gas-phase dissociation Et2S2⁺ → CH3CH2SS + C2H5⁺, parent molecule: diethyl disulfide
functional: ωB97M-V//ωB97X-D3(BJ)
remark: not checked against measurements
dissociation energy at 0 K: 2.65 eV

dissociation of gas-phase ZrCl⁺ into Zr⁺ and Cl
functional: ωB97M-V//ωB97X-D3(BJ)
remark: not checked against measurements; an atom's spin-orbit lowering may be too small
dissociation energy at 0 K: 4.67 eV

gas-phase dissociation Mo(NtBu)2Me⁻ → Mo(NtBu)2⁻ + CH3
functional: ωB97M-V//ωB97X-D3(BJ)
remark: not checked against measurements; a ground state's spin is unsure
dissociation energy at 0 K: 2.82 eV

gas-phase dissociation Si(OH)(OEt)⁺ → Si(OH) + OEt⁺ (rearranged)
functional: ωB97M-V//ωB97X-D3(BJ)
remark: not checked against measurements
dissociation energy at 0 K: 2.39 eV